DFT results

Ru(0001) with one hcp-bound O atom per four top-layer Ru atoms (2×2 periodicity), surface Ru atom (bonded to 9 Ru, and to N of the adsorbate; 1.1 Å below the adsorbate-free surface's top heavy atom) beside intact adsorbed HNEt2, coverage 0.99 per nm² by r²SCAN ΔSCF on r²SCAN+rVV10 geometries (remark: its lab check passed, but had no case like this) -> E_B(Ru 3d5/2) (E_F = 0, calibrated to one experimental line) 279.65 eV, ΔBE(Ru 3d5/2) vs. the substrate peak -0.34 eV, initial-state contribution to the Ru 3d5/2 core-level shift relative to the substrate peak -0.30 eV, Ru 3d5/2 final-state shift vs. the substrate line -0.04 eV